tungsten(IV) sulfide (WS₂), recoil event initiated on the tungsten sublattice, 2H polytype, bonded to 6 S, 150-atom supercell at 0 K, r2SCAN+rVV10 lattice, recoil along [-1 0.73 0.27 -0.02], 55° off a bond direction, passing 0.8 Å from the W atom 3.1 Å ahead, single trajectory at 51.4 eV recoil; r2SCAN molecular dynamics; time to peak potential energy 170.7 fs; recoil atom displacement at peak potential energy 3.03 Å; closest approach between any two sulfur atoms in the cell 1.98 Å; closest approach between any sulfur atom and any tungsten atom in the cell 1.82 Å; closest approach between any two tungsten atoms in the cell 1.71 Å